According to dielectric-dependent range-separated hybrid r²SCAN, Mo-substitutional Au in freestanding ML 2H-MoSe₂ has a most stable charge with Fermi level in mid gap of 0.00 e, a highest stable charge of 1 e and a lowest stable charge of -1 e. According to rev-vdW-DF2, Te-substitutional Ni in freestanding ML 2H-MoTe₂ has a most stable charge with Fermi level in mid gap of 0.00 e. According to HSE06, Cr_Mo–H_ad defect pair in a free-standing trigonal-prismatic (2H) MoS₂ monolayer has a most stable charge with Fermi level in mid gap of 0.00 e, a highest stable charge of 1 e and a lowest stable charge of -1 e. At the rev-vdW-DF2 level, freestanding 2H-WSe₂ monolayer with one Se vacancy shows a most stable charge with Fermi level in mid gap of 0.00 e. According to rev-vdW-DF2, F_Se in free-standing monolayer penta-PdSe₂ has a most stable charge with Fermi level in mid gap of 0.00 e. According to r²SCAN+rVV10, a vacancy of W beside an adatom of H in free-standing monolayer 2H-WS2 has a most stable charge with Fermi level in mid gap of 0.00 e. At the dielectric-dependent range-separated hybrid r²SCAN level, interstitial Sn inside the layer in free-standing monolayer 1T-SnSe2 shows a most stable charge with Fermi level in mid gap of 1 e, a highest stable charge of 2 e and a lowest stable charge of 0.00 e. According to r²SCAN+rVV10, Se-site B in free-standing InSe single layer has a most stable charge with Fermi level in mid gap of 0.00 e. According to rev-vdW-DF2, Cu_Sn defect in a free-standing 1T-SnS₂ monolayer (remark: a further charge may be stable) has a most stable charge with Fermi level in mid gap of 0.00 e. According to dielectric-dependent range-separated hybrid r²SCAN, Mo_Hf defect in a free-standing 1T-HfS₂ monolayer has a most stable charge with Fermi level in mid gap of -1 e, a highest stable charge of 2 e and a lowest stable charge of -1 e. At the dielectric-dependent range-separated hybrid r²SCAN level, Pb on B's site in free-standing monolayer h-BN shows a most stable charge with Fermi level in mid gap of -1 e, a highest stable charge of 1 e and a lowest stable charge of -1 e.